When the recoil ejection of F from the surface of clean Si(100)-p(2×2) buckled-dimer surface after addition of 10.2 F atoms per nm² (6.874 eV F recoil perpendicular to and away from the surface, outermost site, 1 F–Si surface bond, cell area 1.18 nm², 0 K, one run) is calculated with r2SCAN molecular dynamics, the peak pull-back force F_max(F) is 4.29 eV/Å, the displacement of F along the outward surface normal at the maximum restoring force is 0.45 Å, the polar angle of the outgoing velocity as the F comes free is 12 deg, the lateral KE of the ejected F as it comes clear is 0.03 eV, the slab kinetic energy as the F atom clears the surface is 0.34 eV and the maximum atomic displacement in the slab as the F atom clears the surface is 0.48 Å.